PBEsol ΔSCF on r2SCAN+rVV10 geometries predicts that a surface Ru atom (bonded to 6 Al and 4 Ru, and to 2 C of the adsorbate; 0.2 Å above the adsorbate-free surface's top heavy atom) beside intact adsorbed W(CO)6 on pristine RuAl(110) (at a coverage of 1.00/nm²) (remark: its lab check passed, but had no case like this; at best metastable, as a reacted form is lower) has a Ru 3d5/2 core-level shift with respect to the substrate line of 0.56 eV.